First-principles data

According to r2SCAN+rVV10, the etch step *TiF2 + *O + HF(g) + H2O(g) → *TiF2-F + *O-H + H2O(g) (HF splitting its H-F bond over TiF2 and O, with H2O as the proton's relay) on fluorinated anatase TiO2(101), with 5.2 terminal F and 5.2 bridging F per nm² (simulation cell with a 1.16 nm² cross-section parallel to the surface) (remark: not checked against measurements; the product is barely a minimum) has a ΔE_rxn (separated reactants → adsorbed products, before desorption) of -0.34 eV and a product desorption energy of 0.76 eV.
According to optB88-vdW//rev-vdW-DF2, the reaction cyclo[C(CH3)N(CH3)SiN(CH3)]* → SiN(C(CH3)(NCH3))(CH3)* on Ru(10-11) (remark: not checked against measurements) has a reaction energy for separately adsorbed reactants and products of -0.68 eV.
According to HSE06-D3(BJ)//r2SCAN+rVV10 with a CCSD(T) cluster correction, the reaction Br* + H* → HBr(g) (recombinative desorption) at the two atoms of the upper terrace's last dimer (Ge-Br and Ge-H) on otherwise hydrogen-covered silicon (001)-(2×1) surface with SB steps in the rebonded configuration (cell cross-section 4.73 nm² parallel to the surface) (remark: not checked against measurements) has a reaction energy with products at infinite separation of 2.29 eV, a surface reaction energy excluding product desorption of 2.01 eV and a desorption energy of the gaseous product of 0.28 eV.
According to optB88-vdW//rev-vdW-DF2, the step IrH* + H* → Ir* + H₂* on the Al/Ir-terminated IrAl(110) surface (remark: this method puts whole depositions too far uphill) has a reaction energy for separately adsorbed reactants and products of 1.01 eV.
At the r2SCAN+rVV10//rev-vdW-DF2 level, HCOOH(a) → HCO(a) + OH(a) on the copper (111) surface (remark: not checked against measurements) shows a reaction energy for separately adsorbed reactants and products of 0.57 eV.
At the r2SCAN+rVV10//rev-vdW-DF2 level, the reaction Co(cyclo[CCHCHCHCH])* → Co* + cyclo[CCHCHCHCH]* on Co/Si-terminated CoSi(100) (remark: this method puts whole depositions too far uphill; the energy of spin polarization is rev-vdW-DF2's; the slab's lower magnetic state isn't used) shows a reaction energy for separately adsorbed reactants and products of 1.53 eV.
At the r2SCAN+rVV10//rev-vdW-DF2 level, the reaction MoO(OH)* + H* → MoO* + H2O* on Mo/Si-terminated tetragonal MoSi2(110) (remark: this method puts whole depositions too far uphill) shows a reaction energy for separately adsorbed reactants and products of 1.57 eV.
According to r2SCAN+rVV10//rev-vdW-DF2, the reaction SiF* → F* + Si* on Ni/Si-terminated NiSi(010) (axes b < a < c) (remark: not checked against measurements) has a reaction energy for separately adsorbed reactants and products of -0.09 eV.